Simulation summary

DFT-PBEsol gives ScCrC2 (Pnma) a volume of 10 Å³ per atom.
r²SCAN+rVV10 gives CuGa5O8 (F-43m) a volume of 10 Å³ per atom.
r²SCAN+rVV10 gives Cu4Zn5 (P4/mmm) a net magnetic moment of 0.0 μB per atom.
DFT-r2SCAN predicts that the (201) surface of Y3Zr2N4 (C2/m) has a work function of 2.8 eV.
DFT-r2SCAN predicts that the (1 0 0) face of Mn-Al compound MnAl2 (Immm, #71) has an adsorption energy of F by r2SCAN of -1.855 eV.
a hydrogen-like model (on r²SCAN+rVV10's band mass) gives a vacancy on the copper sublattice in In2CuPS2 (I-4m2, #119) (remark: a hydrogen-like estimate) a defect's acceptor level, above the valence-band top of 0.05 eV and a defect's deepest level, from the nearer band edge of 0.05 eV.
DFT-r2SCAN gives the Zr-Ti-Ga compound Zr3Ti2Ga3 (P63/mcm, #193) a shear modulus of 76 GPa and a Young's modulus of 189 GPa.
DFT-r2SCAN predicts that the Li-Zn-Ga compound LiZn3Ga (Cmcm, #63) has a shear modulus of 41 GPa and a Young's modulus of 102 GPa.